Calculated properties

Compound; Space group; Case; observed; Functional; Remark; Result
Pd; Fm-3m; -; shear modulus = 46.15 GPa (cubic, 298 K), Young's modulus = 117 GPa (cold worked), C11 = 227 GPa (single crystal), C12 = 173 GPa (fcc); TPSS; -; "density of states N(E) averaged over approximately EF ± 0.2 eV 2.122 states/eV per atom; average band velocity magnitude at EF 2.881 10⁵ m/s; Hill-averaged shear modulus GH 51.06 GPa; E_VRH 140.7 GPa; elastic stiffness c11 228.2 GPa; elastic stiffness c12 173.6 GPa"
C2/c FeSiO₃ clinopyroxene; -; spins antiparallel between neighbouring (001) planes; FeSiO3 (ferrosilite, orthorhombic, Pbca): density = 3.96 g/cm³; DFT-PBEsol; -; "D_calc 3.998 g cm⁻³; average nearest-neighbor distance 1.709 Å"
InSe; -; freestanding sheet, εxx = +4%, other strain components zero, x ∥ shortest lattice vector; -; DFT-HSE06; -; E_vac − E_CBM 3.60 eV
GaAl₂As₃; I4̄m2; ε_biax = +1% in the (001) plane; -; GFN1-xTB (tight binding); -; atomic volume 22.6 Å3/atom
Pt₃IrSi₄; Pm; ε_biax = +3% in the (001) plane; -; DFT-PBE; -; "density of states N(E) averaged over approximately EF ± 0.2 eV 0.253 states/eV per atom; ΔE vs. the undeformed cell 23.56 meV per atom; average in-plane stress (tensile positive) 7.938 GPa"
As₈S₉; R3̄m; -; -; MACE-MPA-0 (machine-learned potential); doubtful: it includes the strain energy of another functional's geometry; formation enthalpy -0.03 eV atom⁻¹
TaNbC; P3̄m1; ε_biax = -1.5% in the (112̄0) plane; -; PET-OMat-S (machine-learned potential); -; atomic volume 13.8 Å3/atom
RbNbSe₃; Amm2; -; -; DFT-PBEsol; -; formation enthalpy -0.81 eV atom⁻¹
ordered Zr₀.₅Ti₀.₅Si₂; F222; ε_biax = +0.8% in the (010) plane; -; DFT-PBEsol; -; "density of states N(E) averaged over approximately EF ± 0.2 eV 0.355 states/eV per atom; ΔE vs. the undeformed cell 2.249 meV per atom; average in-plane stress (tensile positive) 3.289 GPa"
Cd₂SnSiN₄; Pc; shear strain of +1.5% between the [010] and [001] directions; -; WC; -; average electron effective mass 0.13 m₀
K2PO3F; Pnma; +2.4% uniaxial strain along [100], other dimensions held; -; DFT-r2SCAN; -; average electron effective mass 0.53 m₀
HfW₃C₂; P6₃/mmc; ε_biax = -2% in the (0001) plane; -; WC; -; atomic volume 12.9 Å3/atom
CuCo₇; P4/mmm; (001) in-plane biaxial strain of -1.5%, no out-of-plane cell relaxation; -; DFT-PBEsol; -; magnetization M 1.39 μB per atom
Rb2LiInCl6; P4/mmm; -; -; HSE06@PBE; -; theoretical lowest direct band-gap energy E_dir 2.715 eV
Pd₂Ge; P6₃/mmc; at 10 GPa; -; PET-OMat-S (machine-learned potential); -; atomic volume 14.5 Å3/atom
RuNi; R-3m; -; -; DFT (LDA); -; "density of states N(E) averaged over approximately EF ± 0.2 eV 1.281 states/eV per atom; average band velocity magnitude at EF 3.791 10⁵ m/s; energy difference ΔE with respect to the P3m1 phase 11.48 meV per atom"
NaHZr₂O₅; Cm; -; -; DFT-PBE; -; formation enthalpy -2.61 eV atom⁻¹
Al₃B₄N₇; Cm; at 2 GPa; -; r2SCAN+rVV10; -; atomic volume 10.2 Å3/atom
TiMo7; C2/m; -; -; DFT (LDA); -; density of states N(E) averaged over approximately EF ± 0.2 eV 0.494 states/eV per atom
Fe₃Co₂Ni; P2/m; ε_biax = +1% in the (100) plane; -; MACE-MPA-0 (machine-learned potential); -; "ΔE vs. the undeformed cell 2.637 meV per atom; average in-plane stress (tensile positive) 3.539 GPa"
In₃Cu₃Sb₂; Pmm2; -; -; PET-OMat-S (machine-learned potential); -; lowest optical phonon frequency at Γ (imaginary shown as negative) 16.38 cm⁻¹
Cd6As3P; R-3m; -; -; MACE-MPA-0 (machine-learned potential); -; atomic volume 26.4 Å3/atom
TiWAl4; Amm2; +2% uniaxial strain along [001]; -; DFT-PBEsol; -; "density of states N(E) averaged over approximately EF ± 0.2 eV 0.609 states/eV per atom; ΔE vs. the undeformed cell 2.553 meV per atom; σ_uniaxial (tensile > 0) 2.526 GPa"
TiSeTe; R3m; -; -; DFT-PBEsol; -; "density of states N(E) averaged over approximately EF ± 0.2 eV 0.581 states/eV per atom; average band velocity magnitude at EF 2.084 10⁵ m/s"